{"formula": "Pt(MeCp) adsorbed on Pt(111)", "xc": "rev-vdW-DF2", "nearest-neighbor distance from adsorbate Pt to surface Pt [Å]": 2.58, "longest Pt–C bond in the adsorbed species [Å]": 2.27, "longest C-C bond length in the adsorbate [Å]": 1.49}